Simulation summary

LDA gives Mo2NbO11Ta [R3m] (remark: doubtful: it includes the strain energy of another functional's geometry) an energy of formation of -2.64 eV per atom.
SevenNet-0 (machine-learned potential) predicts that zinc-blende boron phosphide [F-43m] has an energy of formation of -0.45 eV per atom. As measured, it has a formation enthalpy of -115.5 kJ/mol (cubic, 298 K).
PBEsol gives ordered Hf0.5Zr0.5O2 [P2_1] (remark: doubtful: it includes the strain energy of another functional's geometry) an energy of formation of -3.63 eV per atom.
r2SCAN predicts that C3In2N6 [R-3c] (remark: doubtful: it includes the strain energy of another functional's geometry) has an energy of formation of -0.07 eV per atom.